compound & space group & method & result \\
\hline
Cu$_{2}$BiTe$_{2}$ & P6$_{3}$/mmc & HSE06 hybrid DFT & calculated band gap 0.00 eV \\
Hf3AuN & Pm-3m & r2SCAN meta-GGA & volume 16.9 Å³/atom \\
HgAsP & R3m & r2SCAN+rVV10 & shear modulus 15.6 GPa; Young's modulus 39.8 GPa; Poisson ratio 0.28; density 6.87 g/cm³; hydrostatic bulk modulus 24.3 GPa; universal anisotropy index 7.5 \\
Pd$_{2}$MgK$_{2}$O$_{6}$ & C2/m & r2SCAN meta-GGA & nearest neighbours (Pd–O) 2.02 Å; nearest neighbours (Mg–O) 2.08 Å; nearest neighbours (K–O) 2.67 Å \\